First-principles data

Q: What does HSE06 hybrid DFT give for SnPt2MgSr (I-4m2)?
A: The electronic DOS in a window of about ±0.2 eV centered on the Fermi energy is 0.380 states/eV per atom.

Q: What does DFT-LDA give for AlCuRh2 (P4mm)?
A: The electronic DOS in a window of about ±0.2 eV centered on the Fermi energy is 0.862 states/eV per atom and the Fermi-surface average of vF is 3.068 10⁵ m/s.

Task: estimate the OFR2 result for AuRu (P4/nmm) (with the lattice vectors of NiAu).
Answer: electronic DOS in a window of about ±0.2 eV centered on the Fermi energy 0.906 states/eV per atom and Fermi-surface average of vF 3.733 10⁵ m/s

Task: estimate the rev-vdW-DF2 result for Sc3Te2Se (P-3m1) (ε = -4.5% along [0001], all other strain components zero).
Answer: electronic DOS in a window of about ±0.2 eV centered on the Fermi energy 0.693 states/eV per atom, energy relative to the unstrained structure 15.87 meV per atom and uniaxial stress (+ tensile, − compressive) -4.863 GPa

Q: What does SG4 give for AlPtPd2 (P4/mmm)?
A: The electronic DOS in a window of about ±0.2 eV centered on the Fermi energy is 0.485 states/eV per atom, the Fermi-surface average of vF is 6.148 10⁵ m/s, the shear modulus (VRH average) is 68.77 GPa, the Hill-averaged Young's modulus is 186.1 GPa, the elastic stiffness c11 is 299.9 GPa and the elastic stiffness c12 is 137.4 GPa.

Task: estimate the HSEsol result for Al4NiPdY2 (Amm2).
Answer: electronic DOS in a window of about ±0.2 eV centered on the Fermi energy 0.342 states/eV per atom

Task: estimate the r2SCAN+rVV10 result for B2 FeCo.
Answer: electronic DOS in a window of about ±0.2 eV centered on the Fermi energy 0.347 states/eV per atom, Fermi-surface average of vF 6.601 10⁵ m/s, DOS spin polarization near EF -26.54 % and maximum local spin moment 3.092 Bohr magnetons
Experiment gives it an ordered moment of 3.05 μB (ordered CsCl type, for Fe, approximate).

Q: What does GGA-PBEsol give for AuPdZr4 (Cmmm)?
A: The electronic DOS in a window of about ±0.2 eV centered on the Fermi energy is 0.654 states/eV per atom, the shear modulus (VRH average) is 42.52 GPa, the Hill-averaged Young's modulus is 115.3 GPa, the direction-averaged Drude plasma frequency is 3.654 eV, the direction-averaged ρλ is 19.25 10⁻¹⁶ Ω m² and the Poisson's ratio (Hill) is 0.355.

Task: estimate the r2SCAN meta-GGA result for ZrCo2As2 (I4/mmm) (on the lattice of ZrCo2P2).
Answer: electronic DOS in a window of about ±0.2 eV centered on the Fermi energy 0.312 states/eV per atom, DOS spin polarization near EF -13.96 % and maximum local spin moment 0.670 Bohr magnetons

Task: estimate the r2SCAN meta-GGA result for GaIrRuV (F-43m).
Answer: electronic DOS in a window of about ±0.2 eV centered on the Fermi energy 0.679 states/eV per atom, Fermi-surface average of vF 1.778 10⁵ m/s, DOS spin polarization near EF 97.01 % and maximum local spin moment 1.081 Bohr magnetons

Task: estimate the HSE06 hybrid DFT result for AgCdTa (P4/nmm).
Answer: electronic DOS in a window of about ±0.2 eV centered on the Fermi energy 0.502 states/eV per atom

Q: What does GGA-PBEsol give for Zn3GaCu2 (P-4m2)?
A: The electronic DOS in a window of about ±0.2 eV centered on the Fermi energy is 0.317 states/eV per atom, the shear modulus (VRH average) is 23.17 GPa, the Hill-averaged Young's modulus is 64.23 GPa, the elastic stiffness c11 is 129.5 GPa, the elastic stiffness c12 is 70.23 GPa and the elastic stiffness c13 is 82.05 GPa.

Task: estimate the SG4 result for tantalum disilicide (Cmcm).
Answer: electronic DOS in a window of about ±0.2 eV centered on the Fermi energy 0.430 states/eV per atom

Task: estimate the HSE03 result for AgTa8 (I4/mmm).
Answer: electronic DOS in a window of about ±0.2 eV centered on the Fermi energy 0.702 states/eV per atom

Q: What does HSE06 hybrid DFT give for Ba3SrN4Br2 (P1)?
A: The electronic DOS in a window of about ±0.2 eV centered on the Fermi energy is 0.140 states/eV per atom.

Q: What does SCAN give for Cu3PSe4 (P-43m) (+0.5% biaxial strain in the (001) plane)?
A: The electronic DOS in a window of about ±0.2 eV centered on the Fermi energy is 0.310 states/eV per atom.